Formula & Symmetry & Theory & Volume [Å³ per atom] \\
\hline
Sb$_{2}$STe$_{2}$ & P2/m & rev-vdW-DF2 & 30.0 \\
TaNb3Ga2 & Amm2 & PET-OMAD-S (machine-learned potential) & 16.8 \\
Cu$_{4}$Ge$_{2}$Te$_{5}$Se & P1 & DFT-PBEsol & 25.3 \\
KPbF$_{2}$Br & Cmcm & PET-MAD-S 1.6 (machine-learned potential) & 22.8 \\
Y$_{3}$Rh$_{2}$NiIn$_{3}$ & P$\bar{6}$2m & DFT (r2SCAN) & 20.6 \\
CuAg3Cd2Ge2Te8 & C2 & PET-MAD-S 1.6+D3(BJ) (machine-learned potential) & 30.8 \\
ordered Rb$_{0.8}$K$_{0.2}$F & I4/m & SevenNet-0 (machine-learned potential) & 22.9 \\
HfTi$_{3}$Bi$_{2}$P$_{2}$ & P3m1 & DFT (r2SCAN) & 19.4 \\